DFT results

PBEsol ΔSCF on r²SCAN+rVV10 geometries predicts that a Mo atom (in C12H30MoN4; bonded to 4 N, and to W of the surface) of reacted Mo(NtBu)2(NMe2)2 (split into C10H24MoN3 (on W) and C2H6N (on W)) on bare W(110) (coverage 0.67 per nm²) (remark: not checked against measurements; other products may be lower; less sure for a transition metal in a compound) has a core-level Mo 3d5/2 binding-energy shift (relative to Mo bonded to 4 N in gaseous Mo(NtBu)2(NMe2)2, after adding the adsorbate-free surface's work function) of -1.58 eV.
PBEsol ΔSCF on r²SCAN+rVV10 geometries predicts that a Mo atom (bonded to 2 O and 2 Cl, and to 2 O of the surface) of intact adsorbed MoO2Cl2 on hydroxylated m-HfO$_{2}$($\bar{1}$11) surface with terminal OH, bridging OH and H$_{2}$O coverages of 2.3, 2.3 and 2.3 nm⁻² (coverage 0.76 per nm²) (remark: not checked against measurements; a bond of the surface opens; less sure, as electrons probably drifted into a level that the hole pulls down; less sure for a transition metal in a compound) has a core-level Mo 3d5/2 binding-energy shift (relative to Mo bonded to 2 O and 2 Cl in gaseous MoO2Cl2) of -2.19 eV.
PBEsol ΔSCF on r²SCAN+rVV10 geometries predicts that a Mo atom (in C12H31MoN4, which has no bond to the surface; bonded to 4 N) of reacted Mo(NtBu)2(NMe2)2 (turned into C12H31MoN4 (with H from the slab, with no bond to the surface)) on H-covered Ru(0001) (θ = 1 ML, fcc sites) (coverage 0.63 per nm²) (remark: not checked against measurements; other products may be lower; a charge-transfer final state, so the main line may lie higher; less sure for a transition metal in a compound) has a core-level Mo 3d5/2 binding-energy shift (relative to Mo bonded to 4 N in gaseous Mo(NtBu)2(NMe2)2, after adding the adsorbate-free surface's work function) of 0.29 eV.